loss of one H atom from adsorbed CH3C(CH2)N to the surface, forming CH2C(CH2)N* and H*, on Al-terminated NiAl(100)
functional: RPBE//rev-vdW-DF2
activation barrier from the adsorbed reactant: 0.97 eV